Ag4CdN2 (space group R-3m); DFT-LDA; near-Fermi-level density of states (DOS, window half-width ≈ 0.2 eV): 0.312 states/eV per atom
Zn3CoN (space group P4/mmm), under uniaxial strain of +2% in the [001] direction; SCAN+rVV10; near-Fermi-level density of states (DOS, window half-width ≈ 0.2 eV): 0.272 states/eV per atom; spin polarization around the Fermi energy: -21.01 %; maximum spin magnetic moment on a single atom: 0.861 Bohr magnetons; ΔE vs. the undeformed cell: 4.253 meV atom⁻¹; σ (uniaxial, tension positive): 5.467 GPa
Cd2SSe (space group I41/amd), +1.5% biaxial strain in the (001) plane; DFT (PBEsol); near-Fermi-level density of states (DOS, window half-width ≈ 0.2 eV): 0.228 states/eV per atom; ΔE vs. the undeformed cell: 3.947 meV atom⁻¹; half-trace of the in-plane stress tensor (compression negative): 1.930 GPa
GaAlNAs (space group P3m1), under 3 GPa; TM; near-Fermi-level density of states (DOS, window half-width ≈ 0.2 eV): 0.139 states/eV per atom
SrPbCu2Sb2 (space group P-3m1); DFT (PBEsol); near-Fermi-level density of states (DOS, window half-width ≈ 0.2 eV): 0.185 states/eV per atom; Hill-averaged shear modulus GH: 28.47 GPa; Hill-averaged Young's modulus: 73.32 GPa; C11: 115.5 GPa; C12: 54.01 GPa; C13: 37.94 GPa
FeB-type HfSi (space group Pnma), at 7.5 GPa; r2SCAN+SOC; near-Fermi-level density of states (DOS, window half-width ≈ 0.2 eV): 0.180 states/eV per atom
Ga4Cd (space group C2/m); BLYP (remark: doubtful: it relaxed to a cell whose proportions differ from the given one's by over 8%); near-Fermi-level density of states (DOS, window half-width ≈ 0.2 eV): 0.407 states/eV per atom
MoIrNiZn (space group I-4m2); DFT-LDA; near-Fermi-level density of states (DOS, window half-width ≈ 0.2 eV): 0.754 states/eV per atom; average Fermi velocity: 2.705 10⁵ m/s
ZrAlC2 (space group P4/mmm); DFT-LDA; near-Fermi-level density of states (DOS, window half-width ≈ 0.2 eV): 0.575 states/eV per atom; average Fermi velocity: 4.605 10⁵ m/s; Hill-averaged shear modulus GH: 114.1 GPa; Hill-averaged Young's modulus: 289.4 GPa; C11: 377.9 GPa; C12: 141.5 GPa
PdNiTe4 (space group P2/m); rVV10; near-Fermi-level density of states (DOS, window half-width ≈ 0.2 eV): 0.524 states/eV per atom; Hill-averaged shear modulus GH: 23.44 GPa; Hill-averaged Young's modulus: 61.53 GPa; Poisson's ratio from the Hill-averaged bulk and shear moduli: 0.312; polycrystalline longitudinal sound velocity: 3.393 km/s; shear sound speed (polycrystalline): 1.772 km/s
MgZrCuAg (space group F-43m); DFT-LDA; near-Fermi-level density of states (DOS, window half-width ≈ 0.2 eV): 0.461 states/eV per atom; average Fermi velocity: 4.751 10⁵ m/s
Sc2GeSe (space group P6_3/mmc); DFT (PBEsol); near-Fermi-level density of states (DOS, window half-width ≈ 0.2 eV): 0.297 states/eV per atom
HfZr2NbN4 (space group Pmm2); DFT (PBEsol); near-Fermi-level density of states (DOS, window half-width ≈ 0.2 eV): 0.354 states/eV per atom; Hill-averaged shear modulus GH: 162.4 GPa; Hill-averaged Young's modulus: 409.3 GPa; Poisson's ratio from the Hill-averaged bulk and shear moduli: 0.260; polycrystalline longitudinal sound velocity: 7.323 km/s; shear sound speed (polycrystalline): 4.170 km/s
VNi (space group P4/mmm); DFT (r2SCAN); near-Fermi-level density of states (DOS, window half-width ≈ 0.2 eV): 0.878 states/eV per atom; average Fermi velocity: 3.721 10⁵ m/s
Sr2SiAl7 (space group P-4m2); HSE12; near-Fermi-level density of states (DOS, window half-width ≈ 0.2 eV): 0.215 states/eV per atom
Ta2Co3Cu (space group R-3m); DFT (r2SCAN) (remark: doubtful: the cells may be in different spin or electronic states, so their differences needn't come from the stated change); near-Fermi-level density of states (DOS, window half-width ≈ 0.2 eV): 0.899 states/eV per atom; Hill-averaged shear modulus GH: 125.1 GPa; Hill-averaged Young's modulus: 322.5 GPa; C11: 441.1 GPa; C12: 155.4 GPa; C13: 162.8 GPa
ordered Sn0.5Si0.125Ge0.375 (space group Pmm2), +6.75% shear deformation between [001] and [100]; rev-vdW-DF2; near-Fermi-level density of states (DOS, window half-width ≈ 0.2 eV): 0.147 states/eV per atom; ΔE vs. the undeformed cell: 13.02 meV atom⁻¹; shear stress τ: 2.007 GPa
ScZrRuPt (space group F-43m), ε_biax = -1% in the (001) plane; BLYP; near-Fermi-level density of states (DOS, window half-width ≈ 0.2 eV): 0.762 states/eV per atom; average Fermi velocity: 4.300 10⁵ m/s; ΔE vs. the undeformed cell: -0.610 meV atom⁻¹; half-trace of the in-plane stress tensor (compression negative): 0.001 GPa
Ta4CoSi (space group I422); SG4; near-Fermi-level density of states (DOS, window half-width ≈ 0.2 eV): 0.892 states/eV per atom
TiNb2N (space group P4/nmm), with the lattice vectors of HfNb2N; hybrid DFT (HSE06); near-Fermi-level density of states (DOS, window half-width ≈ 0.2 eV): 0.510 states/eV per atom
Ta2W4Ru (space group R-3m); hybrid DFT (HSE06); near-Fermi-level density of states (DOS, window half-width ≈ 0.2 eV): 0.385 states/eV per atom
LaAl (space group Pm-3m), with the lattice vectors of YAl; DFT-LDA; near-Fermi-level density of states (DOS, window half-width ≈ 0.2 eV): 0.477 states/eV per atom; average Fermi velocity: 4.374 10⁵ m/s
WSi3C4 (space group Amm2); DFT (r2SCAN); near-Fermi-level density of states (DOS, window half-width ≈ 0.2 eV): 0.271 states/eV per atom
PtNiSe4 (space group C2/m); DFT-LDA; near-Fermi-level density of states (DOS, window half-width ≈ 0.2 eV): 0.428 states/eV per atom
Nb5Cu (space group Cmmm); DFT-LDA; near-Fermi-level density of states (DOS, window half-width ≈ 0.2 eV): 1.087 states/eV per atom
A15 V3Pt (space group Pm-3n); rVV10; near-Fermi-level density of states (DOS, window half-width ≈ 0.2 eV): 1.525 states/eV per atom
Au2Cu2Sn (space group I4mm); DFT (PBEsol); near-Fermi-level density of states (DOS, window half-width ≈ 0.2 eV): 0.244 states/eV per atom
LaNiAl3 (space group I-4m2); AM05; near-Fermi-level density of states (DOS, window half-width ≈ 0.2 eV): 0.587 states/eV per atom
Ag2Au (space group I4/mmm); HLE17; near-Fermi-level density of states (DOS, window half-width ≈ 0.2 eV): 0.241 states/eV per atom; average Fermi velocity: 12.76 10⁵ m/s
NaBaZr2O6 (space group P4/mmm); r2SCAN+SOC; near-Fermi-level density of states (DOS, window half-width ≈ 0.2 eV): 0.577 states/eV per atom
Y3ScC2Te2 (space group P3m1), with the lattice vectors of Y3ScC2Se2; DFT-LDA; near-Fermi-level density of states (DOS, window half-width ≈ 0.2 eV): 0.161 states/eV per atom
Lu2PbCl2 (space group R-3m); BEEF-vdW; near-Fermi-level density of states (DOS, window half-width ≈ 0.2 eV): 0.145 states/eV per atom